Calculated properties

scission of surface-bound CCHCCCH(C)O into surface-bound CCHCC and CCHO on Ru(10-15)
functional: harmonic transition-state theory on r2SCAN+rVV10//rev-vdW-DF2
remark: the same calculation in rev-vdW-DF2 missed its lab check on barriers
log10 of the forward rate coefficient in s⁻¹ at 200 °C: 8.6
log10 of the forward rate coefficient in s⁻¹ at 300 °C: 9.5
log10 of the forward rate coefficient in s⁻¹ at 400 °C: 10.1
log10 k_b (s⁻¹ per site, unit coverages) at 300 °C: -2.2

CH3CO/Co(0001)
functional: optB88-vdW//rev-vdW-DF2
remark: the same calculation in rev-vdW-DF2 missed its lab check
reaction energy to form it from the gases CH4, H2O and H2: 1.70 eV

low-density a-InGaZnO4 (ρ = 5.53 g/cm³), O atom (bonded to 1 In, 1 Ga and 2 Zn; 3.70 Å from the defect) at interstitial H (charge -1; as H on metal; nearest metals Ga at 1.6 Å, Zn at 1.7 Å, Ga at 3.1 Å, Ga at 3.1 Å and Ga at 3.1 Å)
functional: HSE06 on r2SCAN geometries
remark: such values missed their lab check; a learned potential made the glass; usually not the lowest form at this charge
¹⁷O quadrupolar coupling constant C_Q: 2.38 MHz

AlN (wurtzite), La content 8.33% of all cation sites, adjacent basal planes filled in turn by La, stress-free, Al44La4N48 cell, single domain
functional: PBEsol
remark: not checked against measurements
elastic tensor component C11: 315 GPa
elastic tensor component C12: 126 GPa
elastic tensor component C13: 107 GPa
elastic tensor component C33: 300 GPa
elastic tensor component C44: 77 GPa

SiO2/Si(001) interface, Si dangling bond (backed by two Si and one O) with added F (charge 0; 0.7 Å into the Si from the interface; nearest its centre are F at 0.8 Å, Si at 0.8 Å and O at 2.0 Å) in a stack
functional: PBEsol on HSE06 geometries
remark: atoms' shifts narrowly missed their lab check; one small model of the interface
defect-induced initial-state ΔE_B(Si 2p) for one atom at a distance of 0.8 Å from the defect center: 0.62 eV
defect-induced initial-state ΔE_B(O 1s) for one atom at a distance of 2.0 Å from the defect center: 0.12 eV
initial-state ΔBE(Si 2p) due to the defect (avg. of 2 atoms, 2.7 Å from defect center): 0.00 eV
defect-induced initial-state ΔE_B(O 1s) for one atom at a distance of 3.6 Å from the defect center: -0.01 eV
defect-induced initial-state ΔE_B(Si 2p) for one atom at a distance of 3.6 Å from the defect center: 0.06 eV
defect-induced initial-state ΔE_B(O 1s) for one atom at a distance of 3.7 Å from the defect center: -0.08 eV

beta-N4Si3, Si-site Cr (Cr_Si), charge -2, spin 2, about Cs symmetry, nucleus: N with 2 Si at 1.66 Å and 1 Cr at 1.96 Å, 1.96 Å from the atom with the most spin
functional: PBEsol on HSE06 geometries
¹⁴N isotropic hyperfine coupling constant: -3.25 MHz
¹⁴N dipolar HFCC A_dip (A∥ = A_iso + 2A_dip): 0.46 MHz
∫(ρ↑ − ρ↓) dV over the atom's Voronoi cell: 0.077 electrons

rutile TiO2 (space group P42/mnm), Ga on Ti's site, charge 0, spin 1/2, about C1 symmetry, nucleus: Ti with 6 O at 1.84 to 2.14 Å, 2.14 Å from the atom with the most spin
functional: HSE06
⁴⁷Ti principal hyperfine coupling constant (smallest in magnitude): 2.48 MHz
⁴⁷Ti principal hyperfine coupling constant (intermediate in magnitude): 2.86 MHz
principal titanium-47 hyperfine parameter of greatest magnitude: 3.12 MHz
core-polarization (CP) term of the ⁴⁷Ti contact hyperfine interaction: -1.02 MHz

a-In–Ga–Zn–O with cation ratio In:Ga:Zn = 1:3:2, Zn atom (neighbours O at 2.02, 2.02, 2.08, 2.13 and 2.37 Å; nearest metal Ga at 2.81 Å), defect-free, quenched sample 5
functional: HSE06 ΔSCF on r2SCAN geometries
remark: not checked against measurements; a learned potential made the glass
Zn 2p XPS binding energy shift vs. the mean over Zn atoms in the defect-free film: 0.36 eV